Calculated properties

compound  space group  case  theory  result
(0 0 1) titanium arsenide surface  P213  10.0 Å thick  DFT (PBEsol)  work function φ 4.23 eV
Mg4Y3Cu2  C2/m  -  PET-OMAD-S (machine-learned potential)  enthalpy of formation -0.07 eV per atom